First-principles data

Q: What does TASK give for the C interstitial near the SiO₂/4H-SiC(112̄0) interface (2.5 Å into the amorphous SiO2 from interface 2, bonded to 2 O + 1 Si at charge +2, bonded to 2 O + 1 Si at charge -2) (remark: one site in one model; includes a wider rearrangement of the stack; the defect moves or rebonds away from this site; the same calculation in HSE06 missed its lab check)?
A: The (+1/0) charge transition level above the VBM of 4H-SiC is 0.73 eV.